Simulation summary

Task: estimate the GGA-PBEsol result for the band of the bend of NH bonded to two Si (2 modes per cell) at the reacting site before the step Ru(chd)(CO)3 → Ru(chd)(CO)2* + CO (chd = 1,3-cyclohexadiene) on β-Si3N4(0001) with surface densities of 6.0 nm⁻² for NH2 and 6.0 nm⁻² for NH (1.5 nm² cell) (remark: not checked against measurements; rough, from few k-points).
Answer: absolute IR intensity A per cell (E ∥ surface, both directions summed) 440 km/mol